trigonal PdCo2 (P-3m1, no. 164), (11-20)-oriented surface, thickness t = 6.4 Å by DFT (LDA) → electron work function 4.9 eV
Ag3Mg, (111) film, thickness ≈ 9 Å, Li substituted for the outermost Ag by DFT (PBEsol) → electron work function 3.9 eV
YBa2Cu3O7 (Pmmm), Cl substituting for O (site 3 of 4), 7.14% Cl by WC (remark: doubtful) → DOS near EF (about ±0.4 eV) 0.346 states/eV per atom
L10-ordered GaMn, (1 1 0)-oriented surface, thickness t = 11.5 Å by DFT (PBEsol) (remark: doubtful: it includes the strain energy of another functional's geometry) → surface energy σ 1.8 J/m2
tetragonal TaTiC2 (P4/mmm, no. 123), (1 1 0)-oriented surface, thickness t = 13.3 Å by LDA (VWN) → DOS near EF (about ±0.2 eV) 0.314 states/eV per atom
cubic NiW3 (Pm-3m, no. 221), (1 1 1)-oriented surface, thickness t = 4.5 Å by DFT (PBE) (remark: doubtful: it includes the strain energy of another functional's geometry) → surface energy σ 2.8 J/m2
YAgSe2 (P3m1), (11-20) surface, 4.1 Å film by HSE06@PBE → computed bandgap energy 2.8 eV
orthorhombic TiZrHfN3 (Imm2, no. 44), neutral Ti on the Zr site (Ti_Zr), calculated in a cell of 30 atoms by DFT (PBEsol) → mean outward displacement of first-shell atoms from the defect site -0.051 Å, largest displacement of a host atom 0.060 Å
orthorhombic Zn4S3Se (Amm2, no. 38) by DFT (PBE) → a 3.901 Å, unit-cell edge length b 7.806 Å, c-axis length 11.03 Å
TaNbC2 (P-6m2), neutral Ta-on-Nb antisite, 32-atom cell, from the pure elements by PET-MAD-S 1.6 (machine-learned potential) → E_f -0.1 eV
monoclinic ReMoS4 (C2/m, no. 12), sheet, 1 ML by DFT (LDA) → DOS near EF (about ±0.2 eV) 0.504 states/eV per atom
cubic Mo2WTa (Fm-3m, no. 225), (1 1 0)-oriented surface, thickness t = 6.7 Å by r²SCAN+SOC (remark: doubtful: it includes the strain energy of another functional's geometry) → surface energy σ 3.3 J/m2
CsCl-type CdCa, (1 1 0)-oriented surface, thickness t = 10.7 Å by DFT (PBEsol) → electron work function 3.2 eV
orthorhombic In2O3 (indium oxide) (Pbcn, no. 60), (1 0 0)-oriented surface, thickness t = 15.9 Å by HSE06@PBE → valence band maximum below the vacuum level 6.9 eV [measured: In2O3 (Ia-3): ionisation energy = 8.15 eV]
Sc2AlN3 (C2/m) by DFT (r2SCAN) → electron effective mass m* 0.35 m_0
L12 PbPd3 by DFT (r2SCAN) → computed bandgap energy 0.0 eV
orthorhombic NiFeB2 (Pmc2_1, no. 26), (0 1 0)-oriented surface, thickness t = 11.7 Å by DFT (PBEsol) (remark: doubtful) → average nearest-neighbor distance 1.929 Å, height difference between the highest and lowest nuclei in the film 10.52 Å, shortest interatomic distance 1.710 Å
orthorhombic In (indium) (Cmce, no. 64), (0 0 1)-oriented surface, thickness t = 7.6 Å by PBE+D3(BJ) → electron work function 3.9 eV [measured: In (I4/mmm): work function = 4.09 eV (polycrystal, photoelectric effect)]
cubic boron phosphide, (1 1 0)-oriented surface, thickness t = 6.4 Å by hybrid DFT (HSE06) → CBM depth below vacuum 4.9 eV
monoclinic GaAlIn4P4As2 (P2, no. 3), Sn-on-As substitution (Sn_As), site fraction 1/4 by DFT (PBEsol) → ΔE_sub 1.3 eV
hexagonal NiMnP (P-62m, no. 189) by DFT (r2SCAN) → DOS near EF (about ±0.4 eV) 0.556 states/eV per atom, spin polarization near the Fermi level -14.76 %, maximum atom-resolved spin moment 3.108 μ_B
trigonal NiCuSe2 (P3m1, no. 156), neutral Ni-site vacancy (V_Ni) (next to 3 Ni and 3 Se), calculated in a cell of 36 atoms by DFT (r2SCAN) → mean outward displacement of first-shell atoms from the defect site 0.082 Å, largest displacement of a host atom 0.193 Å
In2GeSiO7 (Cm) by DFT (PBEsol) → a 6.590 Å, unit-cell edge length b 8.767 Å, c-axis length 4.846 Å
FeB (iron monoboride), (001) film, thickness ≈ 7 Å, Ga substituted for the outermost B by DFT (PBE) → net spin moment 0.7 μ_B/atom